hafnium platinum germanide HfPtGe2 (P4/nmm, no. 129); DFT-PBEsol; calculated electronic band gap: 0.0 eV
francium potassium iodide FrKI2 (R-3m, no. 166), +1.5% (0001) biaxial strain; DD-r²SCANH; calculated electronic band gap: 6.1 eV
C1 S2 (R-3c, no. 167), pressurized to 2 GPa; DFT (LDA); calculated electronic band gap: 2.0 eV
ZrAuCuIn (F-43m), on the lattice of ZrIrCuIn; AM05; calculated electronic band gap: 0.0 eV